Calculated properties

* arsenene/PtO₂ bilayer: r²SCAN+rVV10 with HSE06 band edges (remark: this method failed a lab check: barrier for holes) valence band offset of PtO₂ with respect to arsenene -2.277 eV
* CuAl on Si(111): r²SCAN interface energy 0.79 J/m2
* HfO₂(101̄) (P2₁/c) grown on Fe(110) (Im3̄m): r²SCAN+rVV10 (remark: this method missed its lab check) out-of-plane static dielectric constant of the film 16.2
* Cmcm TaB(001) on I-42m Ag2ZnSnS4(103): r²SCAN+rVV10 with HSE06 band edges (remark: this method failed a lab check: a barrier's change between two metals on one substrate) Schottky barrier height for electrons 0.89 eV, Schottky barrier height for holes 0.44 eV